BBB adspecies on the Si-terminated (011) surface of PtSi (cell axes b < a < c) / r2SCAN+rVV10//rev-vdW-DF2 (remark: the same calculation in rev-vdW-DF2 missed its lab check) / formation energy with BH3(g) and H2(g) as reference states -0.48 eV
CH3C(CH)(CH3)NH2(a) → CH3C(C)(CH3)NH2(a) + H(a) on the Mo(110) facet / rev-vdW-DF2 (remark: this method missed its lab check) / activation energy (Ea) relative to the adsorbed reactant state 0.41 eV
Al3Cu2 (P-3m1, No. 164), interstitial copper, interstitial void site, not a split interstitial, lowest-energy configuration found / RPBE + dilute-defect thermodynamics (remark: not checked against measurements) / effective formation energy at 300 °C in the stoichiometric crystal 0.34 eV / apparent activation energy of defect formation at 300 °C for a 0.2 at.% Al excess 0.35 eV / apparent activation energy of defect formation at 300 °C for a 0.2 at.% Cu excess 0.33 eV
IrCp(CO)2/N2O thermal ALD process for Ir on Ir(111), doses: 10 Pa for 2 s then 100 Pa for 10 s, with 5 s purges / a mean-field microkinetic model on rev-vdW-DF2 (worse than guessing on published processes) (remark: this model missed its lab check; the precursor already loosens a ligand as it lands; the model has no sink for the precursor's carbon, so any that stays limits growth; rests on which adsorbates are assumed to crowd each other; the precursor may go on decomposing, so the real window may end far lower; the film may be impure) / lower limit of the ALD temperature window (scanned from 50 to 400 °C) 325 °C
Si(100)(2×1)-H, one H atop each dimer atom, etch step Cl(g) → Cl (on its neighbour Si), with none of the surface's bonds parted (the first reaction of Cl• near the Si-Si back bond of (*Si)2SiCl2; once the site has reacted with 1 HCl), lateral cell area of 1.18 nm² / HSE06-D3(BJ)//r2SCAN+rVV10 (remark: not checked against measurements; a structure isn't fully relaxed; its electronic state is in doubt; without the halogen atom's spin-orbit coupling) / ΔE from the separated reactants to the product -1.39 eV
gaseous Ru(allyl)I⁻, doublet, anion of: (allyl)iodoruthenium / ωB97X-D3(BJ) / Hirshfeld charge on Ru 0.08 e / net charge on the allyl group from Hirshfeld population analysis -0.55 e / Hirshfeld charge on I -0.52 e / Hirshfeld atomic spin population of ruthenium 1.00 / Hirshfeld spin population on the allyl ligand -0.01 / Hirshfeld atomic spin population of iodine 0.01
beta-gallia, substitutional lanthanum impurity at the gallium site, Ga(oct) site, charge state 0, [defect] = 1 × 10²⁰ cm⁻³, directional average / r2SCAN + T-matrix and Boltzmann transport (remark: this method missed its lab check; probably a little high, from the phonon mesh) / reduction in lattice thermal conductivity at 300 K 32 % / defect contribution to the thermal resistivity at 300 K 25 m K/kW
alpha-quartz silicon dioxide, substitutional palladium impurity at the silicon site, most favourable atomic arrangement for each defect charge / DD-r2SCAN (remark: the spin is unsure; not checked against measurements) / acceptor ionization energy (0/-) 4.05 eV / ∂(ε(0/-1) − E_VBM)/∂P 79 meV/GPa / pressure coefficient of the energy separation from the (0/-1) level up to the CBM 50 meV/GPa